[r²SCAN ΔSCF on r²SCAN+rVV10 geometries] adsorbate-free Pd(111), surface Pd atom (bonded to 9 Pd, and to Cl of the adsorbate; level with the adsorbate-free surface's top heavy atom; one of 6 alike) beside reacted Cl2 (split into 2 × Cl (on Pd)), adsorbed at a surface density of 0.95 × 10¹⁴ per cm² (remark: other products may be lower): Pd 3d5/2 binding energy (referenced to the Fermi level, calibrated to one measured line) = 335.02 eV, EB(Pd 3d5/2) − EB(substrate Pd 3d5/2) = -0.07 eV, initial-state contribution to the Pd 3d5/2 core-level shift relative to the substrate peak = -0.15 eV, screening component of the substrate-referenced palladium 3d5/2 binding-energy shift = 0.08 eV